1. TaC (space group P63/mmc): r2SCAN unit-cell edge length a 3.702 Å, lattice constant c 4.408 Å, ρ 12.25 g/cm^3, mean nearest-neighbour distance 2.137 Å; vs experimental value: TaC (cubic, Fm-3m): density = 14.5 g/cm³ (293 K)
2. Hg1 Mg6 S2 Te8 Zn3 (space group Cm, #8), +2% (100) biaxial strain: HSE06 unit-cell edge length a 35.84 Å, lattice parameter b 4.491 Å, lattice constant c 7.779 Å, ρ 4.332 g/cm^3, mean nearest-neighbour distance 2.650 Å, shortest Mg nearest-neighbour distance 2.397 Å
3. F5 Na1 (space group I4₁/amd, #141): r2SCAN unit-cell edge length a 5.511 Å, lattice constant c 10.19 Å, ρ 2.531 g/cm^3, mean nearest-neighbour distance 1.793 Å, shortest Na nearest-neighbour distance 2.334 Å, longest Na–X distance (X = first-shell neighbor) 2.334 Å
4. Hf2 S10 Sn1 Ti2 (space group C2/m, #12), +1.6% (100) biaxial strain: r2SCAN+D3(BJ) unit-cell edge length a 21.67 Å, lattice parameter b 3.604 Å, lattice constant c 8.605 Å, ρ 4.554 g/cm^3, mean nearest-neighbour distance 2.466 Å, shortest Ti nearest-neighbour distance 2.389 Å
5. Cu4Hg2SiGeS4Se4 (space group P1), at 2 GPa: HSE06 unit-cell edge length a 6.607 Å, lattice parameter b 6.664 Å, lattice constant c 7.905 Å, ρ 5.987 g/cm^3, mean nearest-neighbour distance 2.288 Å, shortest Ge nearest-neighbour distance 2.226 Å
6. Pt1 S6 Ti1 V1 (space group Cm, #8), -1% (010) biaxial strain: r2SCAN+D3(BJ) unit-cell edge length a 12.72 Å, lattice parameter b 3.406 Å, lattice constant c 7.952 Å, ρ 4.900 g/cm^3, mean nearest-neighbour distance 2.340 Å, shortest Ti nearest-neighbour distance 2.344 Å
7. Au7 Cu1 Pd1 (space group P3̄1m, #162): r2SCAN unit-cell edge length a 4.998 Å, lattice constant c 13.88 Å, ρ 17.12 g/cm^3, mean nearest-neighbour distance 2.801 Å
8. Nb3V5Pd (space group Imm2): r2SCAN unit-cell edge length a 3.174 Å, lattice parameter b 9.185 Å, lattice constant c 9.322 Å, ρ 7.820 g/cm^3, mean nearest-neighbour distance 2.630 Å